When SrPd6Ga4 (space group P-6m2) is calculated with r²SCAN, the interband contribution to ε2 at 3 eV is 11 and the interband contribution to ε2 at 5 eV is 5.4.

We ran r²SCAN on Y5Zn2Sn (space group I4/mcm) and found that its interband contribution to ε2 at 0.5 eV is 64, its interband contribution to ε2 at 0.75 eV is 48, its interband contribution to ε2 at 1 eV is 43, its interband contribution to ε2 at 1.25 eV is 28, its interband contribution to ε2 at 1.5 eV is 18 and its interband contribution to ε2 at 2 eV is 10.